Simulation summary

Al3AsSb2 [P3m1]
functional: DFT-LDA
compression modulus: 61 GPa

Cl2 F3 Li5 [R3̄m], at a pressure of 3 GPa
functional: GGA-PBEsol
m_e*: 0.74 m_e